formula & space group & theory & volume [Å³ per atom] \\
\hline
tetragonal Th$_2$RuPdBi$_2$ & P-4m2 & r2SCAN+rVV10 & 26.2 \\